According to r²SCAN+rVV10, In24RuAs7Se24 in P1 (remark: the magnetic order is undecided) has a net magnetic moment of 0.0 μB per atom.
According to DFT-HSE06, Ag2HgSnSeS3 in Pc has a net magnetic moment of 0.0 μB per atom.
At the r²SCANh level, Bi2Ti4O11 in C2/m shows a net magnetic moment of 0.0 μB per atom.
At the HSEsol level, Cu$_{12}$Nb$_4$Te$_{15}$S in R3m shows a net magnetic moment of 0.0 μB per atom.
At the r²SCAN+rVV10 level, ScOBr in Pmmn shows a net magnetic moment of 0.0 μB per atom.
According to r²SCANh, In2AlN3 in Cmc21 has a net magnetic moment of 0.0 μB per atom.
According to DFT-r2SCAN, RbAg$_3$Cd$_2$ in Cmcm has a net magnetic moment of 0.0 μB per atom.
According to DFT-r2SCAN, Na2O2·8H2O in C2/c has a net magnetic moment of 0.0 μB per atom.
According to r²SCAN+rVV10, corundum-type In2O3 in R-3c has a net magnetic moment of 0.0 μB per atom.
At the DFT-r2SCAN level, Mn$_2$TiO$_6$ in P$\bar{3}$1m shows a net magnetic moment of 0.0 μB per atom.
At the DFT-r2SCAN level, InNbO$_3$ in Fd$\bar{3}$m shows a net magnetic moment of 0.0 μB per atom.
At the DFT-r2SCAN level, EuCu$_2$Al$_3$ in P6/mmm shows a net magnetic moment of 0.0 μB per atom.
At the r²SCAN+rVV10 level, scheelite-type KReO$_4$ shows a net magnetic moment of 0.0 μB per atom.
At the r²SCAN+rVV10 level, Tb2TeSe2 in Immm (remark: 4f moments left out) shows a net magnetic moment of 0.0 μB per atom.
According to DFT-HSE06, CdGaON in Pca2$_1$ has a net magnetic moment of 0.0 μB per atom.
At the DFT-r2SCAN level, Sc2AsS in R-3m shows a net magnetic moment of 0.0 μB per atom.
According to r²SCAN+rVV10, Sr$_3$InP$_3$ in Pnma has a net magnetic moment of 0.0 μB per atom.
At the HSE06+D3 level, Bi$_3$AsTe$_6$ in P2$_1$/m shows a net magnetic moment of 0.0 μB per atom.
According to DFT-r2SCAN, CsHgBr$_2$Cl in P4/mmm has a net magnetic moment of 0.0 μB per atom.
At the DFT-r2SCAN level, Fe5Ir3 in Cmmm shows a net magnetic moment of 2.3 μB per atom.
According to DFT-r2SCAN, AlTi2V2N3 in P63/mmc has a net magnetic moment of 0.0 μB per atom.
At the r²SCAN+U level, Ba3Hf2O7 in I4/mmm shows a net magnetic moment of 0.0 μB per atom.
At the DFT-r2SCAN level, GaSnSbO$_6$ in P4$_2$nm shows a net magnetic moment of 0.0 μB per atom.
According to r²SCAN+rVV10, ferroelectric perovskite CdTiO$_3$ in Pna2$_1$ has a net magnetic moment of 0.0 μB per atom.
According to DFT-r2SCAN, La5Ta2O12 in C2/m has a net magnetic moment of 0.0 μB per atom.
At the r²SCAN+rVV10 level, La$_2$O$_2$(SO$_4$) in C2/c shows a net magnetic moment of 0.0 μB per atom.
At the r²SCANh level, BiSc$_3$Nb$_4$(PO$_4$)$_8$(SO$_4$)$_4$ in P1 shows a net magnetic moment of 0.0 μB per atom.
At the DFT-r2SCAN level, TiFe31Pd32 in I4/mmm shows a net magnetic moment of 1.7 μB per atom.
At the DFT-HSE06 level, SiO$_2$ in Fd$\bar{3}$m shows a net magnetic moment of 0.0 μB per atom.
According to DFT-r2SCAN, orthorhombic Cu$_2$ZnSiSe$_4$ has a net magnetic moment of 0.0 μB per atom.
According to r²SCAN+U, FeAs$_2$O$_6$ in P$\bar{3}$1m has a net magnetic moment of 0.0 μB per atom.
At the DFT-r2SCAN level, ε-FeSi in P2$_1$3 (remark: the magnetic order is undecided) shows a net magnetic moment of 0.0 μB per atom. Measurements on FeSi (phase not stated) find a saturation moment per atom of 0.1 μB (5 K, disordered alloy, per Fe atom, magnetisation measurements).